Calculated properties

formula  symmetry  case  theory  remark  result
BaMn2P2O8  R-3, #148  -  r2SCAN+U  -  volume per atom 12.7 Å³ per atom
PbAg2GeS4  Ama2, #40  -  r²SCAN  signs depend on the cell's orientation  piezoelectric matrix element e15 (stress-charge form) 1.35 C m⁻²; piezoelectric matrix element e24 (stress-charge form) 0.43 C m⁻²; piezoelectric matrix element e31 (stress-charge form) 0.77 C m⁻²; piezoelectric matrix element e32 (stress-charge form) 1.32 C m⁻²; piezoelectric matrix element e33 (stress-charge form) 1.44 C m⁻²
In2MgS4  Fd-3m, #227  p-type carriers  HSE06 with spin–orbit coupling  -  thermopower at 900 K for a doping level of 1e+18 cm⁻³ 857 μV/K; thermopower at 900 K for a doping level of 1e+19 cm⁻³ 659 μV/K; thermopower at 900 K for a doping level of 1e+20 cm⁻³ 460 μV/K; thermopower at 900 K for a doping level of 1e+21 cm⁻³ 261 μV/K
TiAg2BaF8  P2/m, #10  -  r²SCAN  without LO-TO splitting  highest-frequency Γ mode without LO–TO splitting 590 1/cm
Cu2ZnSnS4  P-42m  electrons  r2SCAN with spin–orbit coupling  The undoped crystal's own electrons and holes change the coefficient by 10 μV/K or more up to 10¹⁸ per cm³ at 300 K, up to 10¹⁹ at 600 K and up to 10²⁰ at 900 K, and the second set's often at heavier doping and lower temperature too. Those values hang on the gap, and on giving electrons and holes the same relaxation time. r2SCAN usually makes a gap too narrow. HSE06 gives these bands a gap of 0.98 eV  thermopower at room temperature for a doping level of 1e+18 cm⁻³ -301 μV/K; thermopower at room temperature for a doping level of 1e+19 cm⁻³ -170 μV/K; thermopower at room temperature for a doping level of 1e+20 cm⁻³ -56 μV/K
AuAsSe  Pca2_1, #29  600 K  r2SCAN+rVV10  -  median speed of the phonons responsible for heat conduction along the hardest heat-flow direction 0.93 km/s; median lifetime of the phonons responsible for heat conduction along the hardest heat-flow direction 37 ps
ZrOS  P213  holes  r2SCAN with spin–orbit coupling  -  peak τ-scaled power factor σS²/τ at room temperature 9.3 ×10¹⁰ W/(m K² s); peak τ-scaled power factor σS²/τ at 600 K 28 ×10¹⁰ W/(m K² s); peak τ-scaled power factor σS²/τ at 900 K 44 ×10¹⁰ W/(m K² s)
Bi2SrTe4  R-3m, #166  -  r2SCAN+rVV10  -  mean Sr on-site force constant 68 N/m; mean Bi on-site force constant 72 N/m; mean Te on-site force constant 67 N/m